{"formula": "CsFeO2", "sg": "I-42d", "xc": "HSE06", "calculated Eg^dir [eV]": 4.88, "mass density [g/cm^3]": 4.94}
{"formula": "HfO4Ti", "sg": "P2/c", "xc": "HSE06", "calculated Eg^dir [eV]": 4.98}